Compound  System  Functional  Remark  Result
reaction Rh(CH2CHCHCH2)(Cp)* → Rh(Cp)* + CH2CHCHCH2* on Rh(111) precovered with 10.2 O per nm²  slab cell with a surface area of 1.57 nm²  harmonic transition-state theory on RPBE//rev-vdW-DF2  any barrier to entering the layer is left out; DFT didn't follow the whole path; may be too fast, as any rise to the separated fragments isn't counted  log10 of the reactive uptake coefficient at 300 °C, excluding site blocking by the layer -18.2
reaction N2H4* → 2 NH2* on Ru(0001) precovered with 2.9 tmm per nm²  1.02 nm² cell, tmm: trimethylenemethane  harmonic transition-state theory on optB88-vdW//rev-vdW-DF2  the same calculation in rev-vdW-DF2 missed its lab check on clean surfaces' barriers; any barrier to entering the layer is left out  log10 of the reactive uptake coefficient at 300 °C, excluding site blocking by the layer -2.6
dissociation of adsorbed MoCl5 into adsorbed MoCl4 and Cl on Si-precovered Mo(321) (5.4 Si atoms per nm²)  slab cell with a surface area of 1.11 nm²  harmonic transition-state theory on RPBE//rev-vdW-DF2  may be too fast, as any rise to the separated fragments isn't counted  log10 of the reaction probability per incident gas molecule at 300 °C 0.0
the reaction AlH3(N(CH3)3)* → AlH3* + N(CH3)3* on Ir(111) precovered with 2.5 Me-amd per nm²  1.61 nm² cell, Me-amd: N,N'-dimethylacetamidinate  harmonic transition-state theory on rev-vdW-DF2  this method missed its lab check on clean surfaces' barriers; the barrier may be too high, as the path starts above the reactants' lowest state; may be too fast, as any rise to the separated fragments isn't counted  log10 of the reactive uptake coefficient at 300 °C, excluding site blocking by the layer 0.0